DFT results

compound	symmetry	expt.	functional	remark	formation energy [eV per atom]
Ba2BiTaO6	P4/mmm, tetragonal	-	DFT-PBEsol	-	-2.6
Rb2Cs2PI	R-3m, rhombohedral	-	DFT-PBE	-	-0.7
Cs2CdHgCl6	Fm-3m, cubic	-	DFT-r2SCAN	doubtful: it includes the strain energy of another functional's geometry	-1.6
cubic BTO	-	BaTiO3 (P4mm): formation enthalpy -3.4405 eV/atom (298 K)	DFT-PBEsol	-	-3.2
normal spinel Mg2SnO4	Fd-3m	-	DFT-PBE	-	-2.3
WMoSe2Te2	P-6m2, hexagonal	-	r2SCAN+rVV10	doubtful: it includes the strain energy of another functional's geometry	-0.4
TiNbMoN3	P3m1	-	SevenNet-0 (machine-learned potential)	-	-1.0
GeSi3C3Sn	P3m1, trigonal	-	DFT-PBEsol	doubtful: it includes the strain energy of another functional's geometry	0.0
ordered Sc0.875Al0.125N	Cmmm, orthorhombic	-	DFT-PBE	doubtful: it includes the strain energy of another functional's geometry	-1.8
HgCd2ZnO4	P3m1, trigonal	-	PBE+D3(BJ)	doubtful: it includes the strain energy of another functional's geometry	-0.9
CdCrSi	C2, monoclinic	-	SCAN	doubtful: it includes the strain energy of another functional's geometry	0.2
AlNbO4	P-421m	-	SevenNet-0 (machine-learned potential)	-	-2.7